First-principles data

Compound  Symmetry  Case  Method  Remark  Result
alpha-alumina  -  $\mathrm{F_{O}}$–$\mathrm{V_{O}}$ complex, lowest-energy structure taken separately for each charge  DD-r²SCAN  its two charges lie on unlike sites or axes; not checked against measurements  transition level above valence band (+1/0) 7.98 eV; pressure coefficient of the transition level's height above the valence band (+1/0) 21 meV/GPa; pressure coefficient of the transition level's depth below the conduction band (+1/0) 29 meV/GPa
a-SiO$_{2}$ surface with OH coverage of 4.1 nm⁻²  -  etch step (*O)3SiF + H2(g) → (*O)2SiHF + *OH (H2 breaking the Si-O back bond), site: Si, initial bonds: F 1.58 Å, O 1.60 Å, O 1.61 Å, O 1.63 Å, bond broken: 1.63 Å, cell area: 1.45 nm²  HSE06-D3(BJ)//r²SCAN+rVV10  one patch of a glass that a learned potential made; one site of one small amorphous model; the reference surface relaxed to a lower form; the surface is metastable, as it has a lower form  theoretical gap of the thin slab with its surface states (before the step) 7.36 eV; highest occupied level of the slab (before the step, relative to vacuum) -9.26 eV; lowest unoccupied level of the slab (before the step, relative to vacuum) -1.91 eV; theoretical gap of the thin slab with its surface states (at the transition state) 6.93 eV; theoretical gap of the thin slab with its surface states (with the products adsorbed) 7.56 eV
O vacancy near the (11$\bar{2}$0)-oriented 4H-SiC/SiO$_{2}$ interface  -  at a depth of 4.4 Å in amorphous SiO$_{2}$ from interface 1, 2-fold coordinated by Si  DFT (r2SCAN)  one site in one model; shallow levels aren't counted  stable charge across the gap of 4H-SiC 0.00 e
lone oxygen adatom on otherwise adsorbate-free β-Si$_{3}$N$_{4}$(0001)  -  -  HSE06+D3(BJ)//r²SCAN+rVV10  not checked against measurements; the surface is metastable, as it has a lower form  adsorption energy from the free atom (negative if bound) -3.680 eV
tetragonal (P42/nmc) ZrO$_{2}$ doped with 3.12 at.% Si (cation basis)  -  zero pressure, one Zr$_{31}$SiO$_{64}$ SQS  DFT (LDA)  not checked against measurements  shortest edge of the pseudocubic cell 5.031 Å; middle edge of the pseudocubic cell 5.031 Å; longest edge of the pseudocubic cell 5.078 Å
underdense amorphous InGaZnO$_{4}$ of density 4.75 g/cm³  -  Ga atom (bonded to 4 O at 1.80 to 1.89 Å) (the higher in coupling of 2 such), defect-free, melt-quenched sample 8  r²SCAN with semicore states  such values missed their lab check; a learned potential made the glass  quadrupole coupling C_Q of ⁷¹Ga 22.4 MHz
zinc blende gallium arsenide  F$\bar{4}$3m  $\mathrm{Pt_{i}}$  DD-RSH-CAM  a lower state may be missing; spin-orbit coupling matters here, and is left out; less sure for a partly filled d or f shell; this method missed its lab check  transition level above valence band (+1/0) 0.16 eV; transition level below conduction band (+1/0) 1.41 eV
loss of one H atom from adsorbed CH$_{3}$CHCH$_{2}$ to the Mo(110) surface, leaving CH$_{3}$CHCH* and H*  -  -  harmonic transition-state theory on optB88-vdW//rev-vdW-DF2  the same calculation in rev-vdW-DF2 missed its lab check on barriers  log10 of the forward rate constant in s⁻¹ (200 °C) 9.8; log10 of the forward rate constant in s⁻¹ (300 °C) 10.5; log10 of the forward rate constant in s⁻¹ (400 °C) 10.9; log10 of the backward rate constant in s⁻¹ (300 °C, per site at unit coverages) 4.9; log10 of the reaction probability per collision from the gas (300 °C) 0.0
gas-phase GaCl$_{3}$(AsH$_{3}$) fragmenting into GaCl$_{2}$(AsH$_{3}$) and atomic chlorine  -  -  PBE0-D3(BJ)//ωB97X-D3(BJ)  not checked against measurements  bond dissociation energy at 0 K 4.24 eV
an isolated pair of neutral B and Xe atoms  -  lowest electronic state found, spin-unrestricted  scalar-relativistic r²SCAN  -  expectation value of S² (0.45 Å apart) 3.75; expectation value of S² (0.5 Å apart) 3.75; expectation value of S² (0.6 Å apart) 3.75; expectation value of S² (0.7 Å apart) 3.76; expectation value of S² (0.8 Å apart) 3.76; expectation value of S² (0.9 Å apart) 3.76
gaseous C6F5  -  name: pentafluorophenyl radical  PBE0-D3(BJ)//ωB97X-D3(BJ)  this method's mean absolute error is over its lab check's limit  adiabatic electron affinity 3.00 eV
SiH$_{2}$N(C(CH$_{3}$)(NCH$_{3}$))(CH$_{3}$) surface species on iridium (111)  -  -  rev-vdW-DF2  -  net Bader charge on the adsorbate 0.25 e; work function change on adsorption (one adsorbate per 1.03 nm²) -1.32 eV; highest harmonic wavenumber of the adsorbate 3041 cm-1
reaction Al(CH$_{3}$)$_{2}$Cl(g) + Si$_{2}$H$_{6}$(g) → Al(SiH$_{3}$)(CH$_{3}$)Cl(g) + SiH$_{3}$CH$_{3}$(g)  -  -  transition-state theory with Eckart tunneling on ωB97M-V//ωB97X-D3(BJ)  not checked against measurements  log10 of the rate constant in cm³ molecule⁻¹ s⁻¹ (100 °C, high-pressure limit) -35.6; log10 of the rate constant in cm³ molecule⁻¹ s⁻¹ (200 °C, high-pressure limit) -31.3; log10 of the rate constant in cm³ molecule⁻¹ s⁻¹ (300 °C, high-pressure limit) -28.5; log10 of the rate constant in cm³ molecule⁻¹ s⁻¹ (400 °C, high-pressure limit) -26.5
amorphous In-Ga-Zn oxide (In:Ga:Zn = 5:1:3)  -  mean spectrum of 8 random O atoms, defect-free, quenched sample 3, 1 eV broadening, energy scale calibrated to ZnO's measured peak  r²SCAN with a full core hole  not checked against measurements; a learned potential made the glass  peak cross-section of the O K-edge absorption (the only peak) 0.93 Mb
AlFI3 adsorbed on Al/Ir-terminated IrAl(110)  -  -  optB88-vdW//rev-vdW-DF2  the same calculation in rev-vdW-DF2 missed its lab check; a bond is so stretched that an adsorbate may be little more than its pieces; some starts fell apart, so it may be short-lived  formation energy (against Al(s), HF(g), HI(g) and H2(g)) -7.70 eV
hydroxylated monoclinic HfO$_{2}$($\bar{1}$11) surface (2.3 terminal OH/nm², 2.3 bridging OH/nm²)  -  C atom (bonded to 2 O and C, and to O of the surface) of intact adsorbed CF3COOH, adsorbed at a surface density of 0.76 × 10¹⁴ per cm²  PBEsol ΔSCF on r²SCAN+rVV10 geometries  its lab check passed, but had no case like this; at best metastable, as a reacted form is lower; a bond of the surface opens  core-level C 1s binding energy (from the vacuum level of the adsorbate-free surface, calibrated to one measured line) 294.37 eV